Calculated properties

DFT (r2SCAN) gives AgBa2Ge3 in #70 an average volume of barium atoms by Bader partitioning of 28.5 Å³, an average volume of silver atoms by Bader partitioning of 26.5 Å³ and an average volume of germanium atoms by Bader partitioning of 28.3 Å³. hybrid DFT (HSE06) gives C13H18BF4NO2 in #4 a calculated smallest direct gap of 5.40 eV and a calculated SOC-corrected band gap of 5.37 eV. r²SCAN+rVV10 predicts that C13H13N in #4 has an electron effective mass along the b axis of 11 m0 and an electron mass in a direction 3° away from the perpendicular to the b–c plane of 15 m0. DFT (r2SCAN) predicts that recoil-free γ-ray resonance absorption by antimony-121 in Ga2K2Sb2O7 in #164 has a δ(Sb) relative to InSb of -1.00 mm/s, an antimony nuclear quadrupole coupling e²Qq of 14.97 mm/s, an antimony electric field gradient (V_zz) of -34.1 ×10²¹ V/m² and an EFG asymmetry parameter η at the Sb site of 0.00. DFT (r2SCAN) gives Sc2NiAuC in P4/mmm an ε_2^inter(0.5 eV) of 31, an ε_2^inter(0.75 eV) of 27, an ε_2^inter(1 eV) of 20, an ε_2^inter(1.25 eV) of 16, an ε_2^inter(1.5 eV) of 15 and an ε_2^inter(2 eV) of 14. r²SCAN+rVV10 shifted to the HSE06 gap predicts that Ba2GeSb4S10 in #135 has a static index of refraction (electronic only) of 2.73, an electronic contribution to the dielectric constant of 7.44, a RI at 589 nm of 3.01, a Δn(λ → ∞) of 0.122, a birefringence (λ = 589 nm) of 0.169 and a direct-transition absorption onset at α = 1 × 10⁴ cm⁻¹ of 2.43 eV. r²SCAN+rVV10 predicts that Ge5SbTe4 in #139 has a color coordinate L* of 92, a CIELAB red-green coordinate a* of 1, a CIELAB b* (+ yellow, − blue) of -1 and a C*_ab of 2. r²SCAN + SOC gives C13H18ClNO2S in #2 a r²SCAN energy gap with spin-orbit interaction of 4.29 eV. DFT (r2SCAN) predicts that Nb2PbK2O7 in #139 has an average Bader charge of K of 0.85 e, an average Bader charge of Pb of 1.46 e, an average Bader charge of Nb of 2.85 e and an average Bader charge of O of -1.27 e. DFT (r2SCAN) gives Hf5MnN6 in #12 an average Bader charge of Mn of 1.26 e, an average Bader charge of Hf of 2.11 e and an average Bader charge of N of -1.97 e. DFT (r2SCAN) predicts that Pd4FeNb in #65 has a total magnetic moment per atom of 0.42 μB/atom. r²SCAN+rVV10 gives PaCuTl2Se4 in #10 an E(VB) − E(VB−1) of 0.58 eV.